Compound & Symmetry & Case & Method & Result \\
\hline
Ta5Mo & Cmmm & - & GGA-PBEsol & density of states within about 0.4 eV of the Fermi energy 1.144 states/eV per atom; Hill shear modulus 67.38 GPa; aggregate Young's modulus Y (VRH) 183.3 GPa; maximum zone-centre vibrational frequency of the computational cell 197.6 1/cm; VRH Poisson's ratio 0.360; polycrystalline longitudinal sound velocity 4.373 km/s \\
PbSi₂ & #10 & in the unit cell of SnSi₂ & DFT-LDA & density of states within about 0.4 eV of the Fermi energy 0.183 states/eV per atom \\